DFT results

crystal; symmetry; functional; interband ε2 at 0.5 eV; interband ε2 at 0.75 eV; interband ε2 at 1 eV; interband ε2 at 1.25 eV; interband ε2 at 1.5 eV; interband ε2 at 2 eV
CaMg₈Ag₄; I4/mmm, no. 139; DFT-r2SCAN; 164; 58; 37; 19; 13; 8.1
Y₄AsTe₂Se; P2/m, no. 10; r2SCAN+rVV10; 61; 15; 5.7; 8.4; 13; 4.6